Within LDA, Rh4Ga3Ge (space group R3) is found to have a density of states N(E) averaged over approximately E_F ± 0.2 eV of 0.557 states/eV per atom.

Within LDA+U, LiLa₂FeO₆ (space group #148) (+1.5% uniaxial strain along [0001], other dimensions held) (remark: not the ground state) is found to have an electron band mass of 1.43 m₀.